AM05 gives LiCrBr₄ in I4̄ a magnetic moment per atom of 0.00 μ_B/atom. DFT-PBEsol gives Mg3Si2 in P4/mbm a ΔHf of -0.08 eV atom⁻¹. DFT-PBEsol gives In2S2Te in I41md (remark: doubtful) a directional harmonic mean hole mass ⟨1/mh*⟩⁻¹ of 2.150 m0. DFT-r2SCAN predicts that Sr₃Ta₂O₈ in R3̄m has a density of 6.114 g/cm^3, an average distance from each atom to its closest neighbor of 1.987 Å, an a of 5.939 Å, a lattice parameter c of 20.08 Å and a Sr-site bond distance averaged over the first neighbor shell of 2.544 Å.